DFT results

Formula; Space group; Method; g(E_F) [per eV per atom]
GaCdRb₂Sb₂; Ibam; r²SCAN+rVV10; 0.11